Relaxed structures from a DFT study of Os on Ag's site at the 1/2⟨110⟩ edge dislocation in Ag (Fm-3m)

They can include metastable forms and reference structures, such as a clean host or a free molecule. Learned potentials proposed many of the starting structures, and made any amorphous part.

The defect in the dipole's cell (Ag743Os), relaxed in PBEsol with the first 504 atoms held:
744
Lattice="44.7243 0 0 0.0742 28.0606 2.4825 0 0 9.93" pbc="T T T"
Ag 2.851 1.278 0.74
Ag 17.828 1.309 0.727
Ag 5.831 1.37 0.713
Ag 8.823 1.406 0.7
Ag 11.834 1.407 0.698
Ag 14.84 1.382 0.706
Ag 21.371 8.113 0.733
Ag 35.686 0.871 0.828
Ag 38.652 0.923 0.821
Ag 41.619 1.02 0.801
Ag 44.594 1.149 0.772
Ag 20.813 1.187 0.76
Ag 2.205 8.219 0.763
Ag 18.615 8.267 0.823
Ag 4.942 8.344 0.886
Ag 15.89 8.344 0.969
Ag 7.666 8.354 1.034
Ag 10.408 8.318 1.119
Ag 13.159 8.323 1.093
Ag 7.291 3.689 1.427
Ag 10.323 3.689 1.405
Ag 13.361 3.683 1.412
Ag 16.388 3.652 1.448
Ag 22.384 3.413 1.539
Ag 1.283 3.509 1.516
Ag 19.396 3.549 1.497
Ag 4.277 3.631 1.471
Ag 34.165 10.188 1.512
Ag 36.99 10.206 1.524
Ag 39.812 10.262 1.542
Ag 28.304 3.215 1.581
Ag 31.247 3.175 1.585
Ag 34.188 3.17 1.587
Ag 37.128 3.201 1.586
Ag 25.353 3.294 1.567
Ag 40.073 3.27 1.574
Ag 43.03 3.377 1.551
Ag 42.62 10.367 1.566
Ag 0.684 10.513 1.605
Ag 20.121 10.562 1.635
Ag 39.712 17.345 1.584
Ag 3.462 10.659 1.667
Ag 6.243 10.733 1.748
Ag 17.342 10.686 1.708
Ag 42.49 17.479 1.653
Ag 0.55 17.631 1.697
Ag 3.353 17.748 1.724
Ag 6.171 17.817 1.743
Ag 14.646 17.824 1.748
Ag 9.02 10.729 1.817
Ag 11.79 10.718 1.832
Ag 14.562 10.723 1.789
Ag 8.997 17.844 1.758
Ag 11.822 17.844 1.761
Ag 8.808 5.973 2.09
Ag 11.844 5.965 2.076
Ag 14.892 5.957 2.115
Ag 17.975 5.896 2.209
Ag 5.738 5.956 2.161
Ag 41.464 5.625 2.344
Ag 23.972 5.651 2.331
Ag 44.409 5.737 2.311
Ag 21.005 5.773 2.288
Ag 2.676 5.865 2.253
Ag 29.819 5.511 2.363
Ag 32.726 5.492 2.366
Ag 35.631 5.503 2.367
Ag 38.542 5.545 2.361
Ag 26.904 5.562 2.354
Ag 38.371 12.588 2.378
Ag 41.173 12.672 2.41
Ag 43.964 12.809 2.443
Ag 7.437 27.154 2.445
Ag 10.408 27.176 2.444
Ag 13.383 27.163 2.445
Ag 2.026 12.96 2.481
Ag 4.818 13.067 2.527
Ag 40.976 19.775 2.482
Ag 40.269 26.726 2.541
Ag 43.249 26.849 2.509
Ag 1.503 26.981 2.479
Ag 4.472 27.089 2.455
Ag 16.354 27.112 2.452
Ag 7.614 13.105 2.576
Ag 10.404 13.104 2.605
Ag 13.193 13.098 2.594
Ag 15.985 13.076 2.55
Ag 43.745 19.926 2.555
Ag 1.839 20.052 2.575
Ag 4.688 20.14 2.578
Ag 7.549 20.188 2.581
Ag 10.413 20.203 2.584
Ag 13.275 20.193 2.583
Ag 37.287 26.649 2.564
Ag 1.36 1.215 3.238
Ag 4.34 1.331 3.207
Ag 19.32 1.252 3.226
Ag 7.325 1.394 3.187
Ag 10.328 1.41 3.181
Ag 13.339 1.399 3.183
Ag 16.335 1.353 3.197
Ag 31.307 7.837 3.17
Ag 34.17 7.833 3.171
Ag 25.595 7.933 3.179
Ag 28.447 7.867 3.174
Ag 37.033 7.854 3.174
Ag 39.893 7.911 3.177
Ag 22.768 8.042 3.195
Ag 42.737 8.008 3.181
Ag 0.821 8.142 3.21
Ag 39.749 14.986 3.238
Ag 34.2 0.86 3.31
Ag 37.169 0.891 3.308
Ag 40.134 0.966 3.295
Ag 43.105 1.082 3.269
Ag 19.987 8.192 3.252
Ag 3.578 8.291 3.299
Ag 42.539 15.107 3.282
Ag 0.601 15.26 3.319
Ag 17.251 8.322 3.375
Ag 6.304 8.363 3.445
Ag 3.395 15.386 3.351
Ag 6.198 15.457 3.383
Ag 9.004 15.478 3.409
Ag 11.808 15.476 3.415
Ag 14.612 15.46 3.395
Ag 0.195 22.325 3.434
Ag 3.134 22.431 3.405
Ag 6.052 22.502 3.391
Ag 8.961 22.537 3.387
Ag 11.866 22.54 3.388
Ag 14.774 22.515 3.392
Ag 14.527 8.338 3.522
Ag 41.941 22.197 3.485
Ag 9.034 8.334 3.572
Ag 11.785 8.315 3.603
Ag 38.895 22.092 3.571
Ag 5.781 3.67 3.93
Ag 8.806 3.692 3.894
Ag 11.843 3.686 3.887
Ag 14.876 3.675 3.91
Ag 23.871 3.349 4.037
Ag 41.549 3.32 4.047
Ag 44.516 3.442 4.017
Ag 20.892 3.481 4.002
Ag 2.778 3.575 3.977
Ag 17.894 3.609 3.955
Ag 35.578 10.193 3.999
Ag 38.402 10.228 4.015
Ag 41.218 10.309 4.035
Ag 26.83 3.249 4.058
Ag 29.776 3.19 4.066
Ag 32.718 3.168 4.068
Ag 35.658 3.181 4.069
Ag 38.599 3.23 4.064
Ag 44.016 10.436 4.065
Ag 2.073 10.59 4.115
Ag 41.101 17.405 4.104
Ag 18.733 10.634 4.151
Ag 4.852 10.708 4.189
Ag 15.952 10.715 4.233
Ag 43.88 17.557 4.16
Ag 1.949 17.695 4.195
Ag 4.76 17.789 4.216
Ag 7.584 17.835 4.234
Ag 10.41 17.846 4.244
Ag 13.234 17.837 4.239
Ag 43.327 24.556 4.23
Ag 1.575 24.684 4.197
Ag 4.529 24.784 4.176
Ag 7.472 24.844 4.168
Ag 16.298 24.805 4.175
Ag 10.412 24.866 4.168
Ag 13.353 24.854 4.169
Ag 7.633 10.738 4.27
Ag 10.406 10.721 4.314
Ag 13.175 10.72 4.3
Ag 40.337 24.427 4.273
Ag 16.433 5.937 4.64
Ag 7.278 5.972 4.6
Ag 10.327 5.968 4.559
Ag 13.363 5.963 4.571
Ag 19.499 5.839 4.736
Ag 4.199 5.92 4.693
Ag 28.363 5.532 4.842
Ag 31.273 5.498 4.847
Ag 34.178 5.494 4.849
Ag 37.086 5.52 4.848
Ag 25.441 5.602 4.827
Ag 40.001 5.581 4.837
Ag 22.495 5.708 4.795
Ag 42.932 5.678 4.812
Ag 1.173 5.801 4.769
Ag 36.968 12.568 4.845
Ag 39.773 12.623 4.877
Ag 42.57 12.736 4.909
Ag 0.633 12.886 4.944
Ag 39.609 19.711 4.902
Ag 2.988 27.04 4.948
Ag 5.954 27.127 4.931
Ag 14.869 27.143 4.93
Ag 17.839 27.069 4.942
Ag 8.922 27.17 4.926
Ag 11.896 27.174 4.927
Ag 3.421 13.022 4.986
Ag 17.383 13.045 5.007
Ag 6.216 13.094 5.035
Ag 42.354 19.851 5.01
Ag 38.779 26.68 5.037
Ag 41.759 26.784 5.008
Ag 44.739 26.916 4.976
Ag 9.01 13.107 5.078
Ag 11.798 13.101 5.087
Ag 14.588 13.092 5.058
Ag 0.425 19.994 5.052
Ag 3.261 20.101 5.06
Ag 6.118 20.168 5.062
Ag 8.981 20.199 5.065
Ag 11.844 20.201 5.067
Ag 14.705 20.178 5.064
Ag 44.594 1.149 5.736
Ag 20.813 1.187 5.725
Ag 2.851 1.278 5.705
Ag 17.828 1.309 5.692
Ag 5.831 1.37 5.678
Ag 8.823 1.406 5.665
Ag 11.834 1.407 5.663
Ag 14.84 1.382 5.671
Ag 29.877 7.848 5.654
Ag 32.739 7.832 5.652
Ag 35.602 7.84 5.655
Ag 27.019 7.895 5.659
Ag 38.464 7.878 5.658
Ag 24.177 7.982 5.667
Ag 41.318 7.954 5.66
Ag 21.371 8.113 5.698
Ag 44.147 8.07 5.673
Ag 2.206 8.219 5.728
Ag 38.352 14.95 5.695
Ag 41.145 15.039 5.744
Ag 35.686 0.87 5.793
Ag 38.651 0.923 5.786
Ag 41.619 1.02 5.766
Ag 18.615 8.267 5.788
Ag 43.932 15.184 5.784
Ag 1.997 15.329 5.818
Ag 4.796 15.429 5.849
Ag 4.942 8.344 5.851
Ag 15.89 8.344 5.934
Ag 16.013 15.44 5.86
Ag 7.601 15.472 5.88
Ag 10.407 15.479 5.898
Ag 13.21 15.471 5.89
Ag 43.437 22.262 5.939
Ag 1.668 22.382 5.9
Ag 4.594 22.471 5.879
Ag 7.507 22.523 5.871
Ag 10.414 22.542 5.87
Ag 13.32 22.531 5.872
Ag 7.666 8.354 5.999
Ag 40.428 22.137 6.005
Ag 10.408 8.318 6.084
Ag 13.159 8.323 6.058
Ag 4.277 3.631 6.436
Ag 7.291 3.689 6.392
Ag 10.324 3.689 6.37
Ag 13.361 3.683 6.378
Ag 16.388 3.652 6.413
Ag 28.304 3.215 6.546
Ag 25.353 3.294 6.532
Ag 40.073 3.27 6.54
Ag 22.384 3.413 6.504
Ag 43.03 3.377 6.516
Ag 1.283 3.509 6.481
Ag 19.396 3.549 6.462
Ag 34.165 10.188 6.477
Ag 36.99 10.206 6.489
Ag 39.812 10.262 6.507
Ag 42.62 10.367 6.531
Ag 39.712 17.345 6.549
Ag 31.247 3.175 6.55
Ag 34.188 3.17 6.552
Ag 37.128 3.201 6.55
Ag 0.684 10.512 6.57
Ag 20.121 10.562 6.6
Ag 3.462 10.659 6.632
Ag 42.49 17.479 6.618
Ag 8.942 24.859 6.65
Ag 6.243 10.733 6.713
Ag 17.343 10.687 6.673
Ag 0.55 17.631 6.662
Ag 3.353 17.748 6.689
Ag 6.171 17.817 6.708
Ag 8.997 17.844 6.723
Ag 11.822 17.844 6.725
Ag 14.646 17.824 6.713
Ag 41.834 24.489 6.733
Ag 0.092 24.622 6.695
Ag 3.054 24.738 6.667
Ag 6.001 24.819 6.653
Ag 14.825 24.834 6.654
Ag 11.883 24.864 6.651
Ag 9.02 10.73 6.781
Ag 11.79 10.718 6.797
Ag 14.563 10.723 6.754
Ag 38.835 24.379 6.779
Ag 11.843 5.965 7.041
Ag 5.738 5.956 7.126
Ag 8.807 5.973 7.055
Ag 14.893 5.957 7.08
Ag 2.676 5.865 7.218
Ag 17.974 5.896 7.174
Ag 29.819 5.511 7.328
Ag 32.726 5.492 7.331
Ag 35.631 5.503 7.332
Ag 38.542 5.546 7.326
Ag 26.904 5.562 7.319
Ag 41.464 5.625 7.309
Ag 23.972 5.651 7.296
Ag 44.409 5.737 7.276
Ag 21.005 5.773 7.252
Ag 38.371 12.589 7.343
Ag 41.173 12.673 7.375
Ag 43.964 12.809 7.408
Ag 2.026 12.96 7.446
Ag 40.976 19.775 7.447
Ag 1.503 26.981 7.444
Ag 4.472 27.089 7.42
Ag 16.354 27.112 7.416
Ag 7.437 27.154 7.41
Ag 10.408 27.176 7.409
Ag 13.383 27.163 7.411
Ag 4.818 13.067 7.492
Ag 7.614 13.105 7.541
Ag 15.985 13.076 7.515
Ag 43.745 19.926 7.52
Ag 1.839 20.052 7.54
Ag 4.688 20.14 7.543
Ag 7.549 20.188 7.546
Ag 10.413 20.203 7.549
Ag 13.275 20.193 7.548
Ag 37.287 26.649 7.529
Ag 40.269 26.726 7.506
Ag 43.249 26.849 7.474
Ag 10.404 13.104 7.57
Ag 13.192 13.098 7.559
Ag 10.327 1.41 8.146
Ag 13.339 1.398 8.148
Ag 31.307 7.837 8.135
Ag 34.17 7.833 8.136
Ag 25.595 7.933 8.144
Ag 28.447 7.867 8.139
Ag 37.033 7.854 8.139
Ag 39.893 7.911 8.141
Ag 42.737 8.008 8.146
Ag 43.105 1.082 8.234
Ag 1.36 1.215 8.203
Ag 4.34 1.331 8.172
Ag 19.32 1.252 8.191
Ag 7.325 1.394 8.152
Ag 16.335 1.353 8.162
Ag 22.768 8.043 8.16
Ag 0.821 8.142 8.175
Ag 19.987 8.192 8.217
Ag 39.749 14.986 8.203
Ag 42.539 15.107 8.247
Ag 34.2 0.86 8.275
Ag 37.169 0.891 8.273
Ag 40.134 0.966 8.26
Ag 3.578 8.291 8.264
Ag 17.251 8.322 8.34
Ag 0.601 15.26 8.284
Ag 3.395 15.386 8.316
Ag 6.198 15.457 8.348
Ag 6.304 8.363 8.41
Ag 9.004 15.478 8.374
Ag 11.808 15.476 8.38
Ag 14.612 15.46 8.36
Ag 41.941 22.198 8.45
Ag 0.196 22.325 8.399
Ag 3.134 22.43 8.37
Ag 6.052 22.502 8.356
Ag 8.961 22.537 8.352
Ag 11.866 22.54 8.353
Ag 14.774 22.515 8.357
Ag 9.034 8.333 8.537
Ag 14.527 8.338 8.487
Ag 38.895 22.092 8.536
Ag 11.785 8.315 8.568
Ag 2.778 3.575 8.942
Ag 17.894 3.609 8.92
Ag 5.782 3.67 8.895
Ag 8.805 3.692 8.86
Ag 11.843 3.686 8.852
Ag 14.877 3.675 8.874
Ag 26.83 3.249 9.023
Ag 29.776 3.19 9.031
Ag 32.718 3.168 9.033
Ag 35.658 3.181 9.034
Ag 38.599 3.23 9.029
Ag 23.871 3.349 9.002
Ag 41.55 3.319 9.012
Ag 44.516 3.442 8.982
Ag 20.893 3.481 8.967
Ag 35.578 10.193 8.964
Ag 38.402 10.228 8.98
Ag 41.218 10.309 9
Ag 44.016 10.436 9.03
Ag 2.073 10.59 9.08
Ag 18.732 10.634 9.116
Ag 41.101 17.405 9.068
Ag 43.88 17.557 9.124
Ag 4.529 24.783 9.141
Ag 7.472 24.844 9.133
Ag 16.298 24.805 9.14
Ag 10.413 24.866 9.133
Ag 13.353 24.854 9.134
Ag 4.852 10.708 9.154
Ag 7.633 10.737 9.235
Ag 15.952 10.715 9.198
Ag 1.949 17.695 9.159
Ag 4.761 17.789 9.18
Ag 7.584 17.835 9.198
Ag 10.41 17.847 9.208
Ag 13.234 17.837 9.203
Ag 40.337 24.427 9.238
Ag 43.327 24.556 9.195
Ag 1.575 24.684 9.162
Ag 10.405 10.721 9.279
Ag 13.175 10.721 9.265
Ag 10.328 5.968 9.524
Ag 13.363 5.963 9.535
Ag 16.434 5.937 9.606
Ag 7.278 5.973 9.566
Ag 1.173 5.801 9.734
Ag 19.5 5.839 9.701
Ag 4.199 5.92 9.658
Ag 28.363 5.532 9.807
Ag 31.273 5.498 9.812
Ag 34.178 5.494 9.814
Ag 37.086 5.52 9.813
Ag 25.441 5.602 9.792
Ag 40.001 5.581 9.802
Ag 22.495 5.708 9.76
Ag 42.932 5.678 9.777
Ag 36.968 12.568 9.81
Ag 39.773 12.623 9.842
Ag 42.57 12.736 9.874
Ag 0.633 12.886 9.909
Ag 39.609 19.711 9.866
Ag 44.739 26.916 9.94
Ag 2.988 27.04 9.912
Ag 5.954 27.127 9.895
Ag 14.869 27.143 9.894
Ag 17.839 27.069 9.906
Ag 8.921 27.17 9.89
Ag 11.896 27.174 9.892
Ag 3.421 13.022 9.951
Ag 17.383 13.045 9.972
Ag 6.216 13.094 10
Ag 9.01 13.106 10.043
Ag 14.588 13.092 10.023
Ag 42.354 19.851 9.974
Ag 0.425 19.994 10.016
Ag 3.261 20.101 10.024
Ag 6.118 20.168 10.026
Ag 8.981 20.199 10.029
Ag 11.844 20.201 10.031
Ag 14.705 20.178 10.028
Ag 38.779 26.68 10.001
Ag 41.759 26.784 9.972
Ag 11.798 13.101 10.052
Ag 29.877 7.848 10.619
Ag 32.739 7.832 10.617
Ag 35.602 7.84 10.62
Ag 27.019 7.895 10.624
Ag 38.464 7.878 10.623
Ag 24.177 7.982 10.632
Ag 41.318 7.954 10.625
Ag 44.147 8.07 10.638
Ag 38.352 14.95 10.66
Ag 41.145 15.039 10.708
Ag 43.932 15.184 10.748
Ag 1.997 15.329 10.782
Ag 4.796 15.429 10.813
Ag 16.014 15.439 10.824
Ag 7.601 15.472 10.844
Ag 4.595 22.471 10.843
Ag 7.507 22.523 10.835
Ag 10.414 22.542 10.834
Ag 13.32 22.531 10.836
Ag 10.406 15.479 10.862
Ag 13.21 15.471 10.854
Ag 43.437 22.262 10.903
Ag 1.668 22.382 10.864
Ag 40.428 22.137 10.969
Ag 3.054 24.739 11.631
Ag 6.002 24.819 11.617
Ag 14.825 24.834 11.618
Ag 8.943 24.859 11.614
Ag 11.883 24.864 11.615
Ag 38.835 24.379 11.743
Ag 41.834 24.489 11.697
Ag 0.092 24.622 11.659
Ag 26.769 0.942 0.817
Ag 29.738 0.879 0.827
Ag 32.713 0.858 0.828
Ag 23.796 1.051 0.792
Ag 28.516 10.223 1.53
Ag 31.339 10.193 1.514
Ag 25.702 10.292 1.552
Ag 22.903 10.408 1.586
Ag 25.845 17.407 1.591
Ag 23.06 17.521 1.656
Ag 20.273 17.667 1.7
Ag 17.466 17.769 1.728
Ag 30.014 19.704 2.218
Ag 32.77 19.717 2.152
Ag 35.52 19.691 2.205
Ag 32.76 12.556 2.339
Ag 35.565 12.558 2.349
Ag 38.248 19.674 2.345
Ag 27.154 12.617 2.385
Ag 29.957 12.571 2.353
Ag 24.357 12.713 2.422
Os 27.31 19.677 2.355
Ag 21.568 12.854 2.459
Ag 18.78 12.996 2.5
Ag 24.597 19.817 2.481
Ag 25.295 26.749 2.537
Ag 22.307 26.885 2.502
Ag 19.326 27.015 2.471
Ag 21.814 19.963 2.554
Ag 18.987 20.08 2.576
Ag 16.135 20.155 2.58
Ag 31.272 26.626 2.572
Ag 34.286 26.624 2.572
Ag 28.277 26.661 2.564
Ag 31.374 14.934 3.154
Ag 34.162 14.928 3.155
Ag 36.954 14.932 3.188
Ag 25.789 15.026 3.241
Ag 28.582 14.955 3.191
Ag 28.253 0.905 3.305
Ag 31.224 0.862 3.31
Ag 25.283 0.992 3.289
Ag 22.304 1.118 3.26
Ag 22.999 15.148 3.288
Ag 20.211 15.298 3.327
Ag 17.415 15.407 3.36
Ag 20.631 22.358 3.43
Ag 17.694 22.454 3.404
Ag 26.659 22.076 3.549
Ag 23.606 22.23 3.48
Ag 29.72 22.072 3.643
Ag 32.774 22.068 3.677
Ag 35.816 22.061 3.654
Ag 32.774 17.315 3.922
Ag 29.928 10.205 4.003
Ag 32.753 10.188 3.994
Ag 24.301 10.345 4.05
Ag 27.109 10.253 4.022
Ag 30.008 17.306 3.957
Ag 35.544 17.299 3.951
Ag 38.322 17.309 4.026
Ag 27.231 17.355 4.01
Ag 21.511 10.482 4.09
Ag 24.44 17.439 4.107
Ag 21.665 17.596 4.162
Ag 18.87 17.724 4.197
Ag 16.057 17.802 4.221
Ag 22.229 24.591 4.222
Ag 19.254 24.715 4.193
Ag 31.249 24.341 4.342
Ag 34.298 24.342 4.345
Ag 25.23 24.444 4.267
Ag 28.219 24.36 4.318
Ag 37.328 24.351 4.319
Ag 31.395 19.716 4.648
Ag 34.147 19.71 4.647
Ag 28.662 19.7 4.736
Ag 31.36 12.561 4.826
Ag 34.163 12.556 4.824
Ag 36.884 19.674 4.751
Ag 28.555 12.587 4.851
Ag 25.755 12.657 4.885
Ag 22.961 12.777 4.923
Ag 25.961 19.733 4.88
Ag 20.175 12.93 4.962
Ag 23.207 19.886 5.008
Ag 26.782 26.7 5.036
Ag 23.801 26.815 5
Ag 20.816 26.951 4.968
Ag 20.406 20.027 5.052
Ag 17.564 20.122 5.061
Ag 29.771 26.638 5.051
Ag 32.781 26.621 5.054
Ag 35.79 26.631 5.051
Ag 32.767 14.932 5.632
Ag 29.978 14.939 5.652
Ag 35.557 14.927 5.651
Ag 27.184 14.985 5.692
Ag 24.392 15.075 5.748
Ag 26.769 0.943 5.783
Ag 29.738 0.88 5.791
Ag 32.712 0.857 5.792
Ag 23.795 1.053 5.758
Ag 21.606 15.225 5.791
Ag 18.814 15.36 5.827
Ag 22.115 22.296 5.933
Ag 19.159 22.411 5.898
Ag 16.232 22.488 5.879
Ag 25.131 22.16 5.996
Ag 28.201 22.082 6.104
Ag 37.352 22.067 6.1
Ag 31.253 22.069 6.155
Ag 34.289 22.063 6.155
Ag 31.387 17.314 6.414
Ag 34.156 17.308 6.412
Ag 28.517 10.222 6.494
Ag 31.34 10.194 6.479
Ag 25.703 10.29 6.517
Ag 28.612 17.318 6.461
Ag 36.931 17.296 6.467
Ag 25.833 17.379 6.543
Ag 22.904 10.408 6.55
Ag 23.057 17.517 6.62
Ag 20.27 17.666 6.665
Ag 17.465 17.769 6.694
Ag 23.723 24.518 6.722
Ag 20.738 24.656 6.689
Ag 17.774 24.765 6.664
Ag 29.739 24.349 6.819
Ag 32.778 24.345 6.831
Ag 35.814 24.342 6.817
Ag 26.722 24.4 6.78
Ag 32.769 19.719 7.114
Ag 30.021 19.699 7.176
Ag 35.518 19.691 7.17
Ag 27.154 12.613 7.348
Ag 29.956 12.571 7.319
Ag 32.761 12.556 7.305
Ag 35.565 12.557 7.315
Ag 27.306 19.696 7.321
Ag 38.246 19.675 7.31
Ag 24.357 12.71 7.386
Ag 21.569 12.854 7.424
Ag 24.585 19.807 7.45
Ag 19.327 27.015 7.436
Ag 18.781 12.996 7.465
Ag 21.811 19.963 7.519
Ag 18.986 20.08 7.54
Ag 16.136 20.155 7.546
Ag 31.274 26.626 7.537
Ag 34.288 26.624 7.537
Ag 28.276 26.664 7.529
Ag 25.29 26.753 7.501
Ag 22.309 26.883 7.466
Ag 31.373 14.933 8.122
Ag 34.161 14.928 8.119
Ag 22.303 1.119 8.225
Ag 36.954 14.932 8.154
Ag 25.787 15.017 8.205
Ag 28.58 14.952 8.154
Ag 28.253 0.904 8.271
Ag 31.225 0.863 8.276
Ag 25.285 0.991 8.254
Ag 23 15.148 8.256
Ag 20.213 15.299 8.291
Ag 17.415 15.406 8.326
Ag 23.611 22.231 8.442
Ag 20.633 22.359 8.396
Ag 17.693 22.455 8.37
Ag 26.643 22.114 8.525
Ag 29.725 22.061 8.626
Ag 32.774 22.066 8.644
Ag 35.816 22.06 8.618
Ag 29.997 17.31 8.916
Ag 32.77 17.314 8.887
Ag 35.542 17.3 8.916
Ag 29.927 10.205 8.967
Ag 32.752 10.188 8.958
Ag 24.301 10.344 9.015
Ag 27.108 10.25 8.988
Ag 27.221 17.33 8.984
Ag 38.321 17.309 8.99
Ag 21.511 10.484 9.055
Ag 24.447 17.443 9.071
Ag 21.667 17.597 9.127
Ag 18.871 17.724 9.164
Ag 16.057 17.802 9.186
Ag 25.217 24.457 9.235
Ag 22.228 24.59 9.187
Ag 19.253 24.716 9.159
Ag 31.257 24.342 9.31
Ag 34.297 24.342 9.312
Ag 28.228 24.357 9.287
Ag 37.328 24.351 9.282
Ag 31.393 19.712 9.616
Ag 34.145 19.709 9.61
Ag 36.883 19.674 9.717
Ag 28.555 12.588 9.815
Ag 31.359 12.56 9.792
Ag 34.162 12.556 9.789
Ag 28.654 19.676 9.754
Ag 25.754 12.657 9.851
Ag 22.963 12.781 9.89
Ag 20.175 12.931 9.926
Ag 25.952 19.743 9.894
Ag 20.817 26.951 9.933
Ag 23.203 19.891 9.976
Ag 20.405 20.028 10.015
Ag 17.565 20.123 10.027
Ag 29.773 26.639 10.015
Ag 32.781 26.622 10.021
Ag 35.791 26.631 10.018
Ag 26.784 26.698 10
Ag 23.798 26.819 9.967
Ag 29.974 14.946 10.619
Ag 32.765 14.932 10.598
Ag 35.555 14.928 10.615
Ag 27.184 14.982 10.664
Ag 24.399 15.089 10.718
Ag 21.608 15.226 10.757
Ag 18.816 15.36 10.791
Ag 16.231 22.489 10.844
Ag 22.115 22.299 10.899
Ag 19.159 22.411 10.862
Ag 25.127 22.17 10.967
Ag 28.155 22.043 11.07
Ag 31.258 22.066 11.119
Ag 34.294 22.063 11.12
Ag 37.353 22.067 11.066
Ag 28.608 17.332 11.44
Ag 31.382 17.317 11.378
Ag 34.154 17.309 11.377
Ag 36.929 17.296 11.432
Ag 17.773 24.765 11.63
Ag 26.726 24.394 11.743
Ag 23.721 24.523 11.692
Ag 20.737 24.658 11.653
Ag 29.732 24.34 11.774
Ag 32.774 24.344 11.797
Ag 35.815 24.342 11.783
